HSE06 predicts that a Mn_Ge center in germanium (remark: an unsure finite-size correction; not converged with the cell's size; spin-orbit coupling matters here, and is left out; less sure for a partly filled d or f shell; this method missed its lab check) has an acceptor ionization energy (−/0) of 0.09 eV and a (−/0) CTL below the CBM of 0.66 eV. As measured, Ge (Fd-3m) has a defect level above the valence band of 0.16 eV (for Mn, deep acceptor) and a defect level below the conduction band of 0.37 eV (for Mn, acceptor, Hall and photoconductivity).